Simulation summary

Boltzmann equation in the hybrid HSE06 gives CdInPS (R3m) (temperature: 300) a directionally averaged HSE06 κL at 300 K of 20.1 W/m-K, a smallest principal value of the HSE06 BTE lattice thermal conductivity tensor at 300 K of 19.76 W/m-K, a κL,max/κL,min at 300 K (HSE06, BTE) of 1.03, an average phonon linewidth-to-frequency ratio at 300 K from the Boltzmann transport equation with HSE06 of 0.60 % and a relative weight of the Wigner coherence term in κ_lat at 300 K (BTE with the HSE06 hybrid functional) of 0.25 %. r2SCAN+rVV10 predicts that ordered Ta0.5Nb0.5OI2 (P1) has a net magnetic moment μ of 0.00 μ_B/atom.